DFT results

formula & method & TS C···H distance (bond cleavage) [Å] & H···O distance in the TS geometry (bond making) [Å] & TS imaginary mode frequency with a frozen slab (absolute value) [cm⁻¹] & net Bader charge on the adsorbate in the activated complex [e] & ΔE$_{ZPE}$‡ for the forward reaction [eV] \\
\hline
reaction Mo((CH3)3CN)2* + O* → Mo(CH3C(CH2)(CH3)N)((CH3)3CN)* + OH* on Mo(110) & rev-vdW-DF2 & 1.63 & 1.10 & 494 & -2.60 & -0.14 \\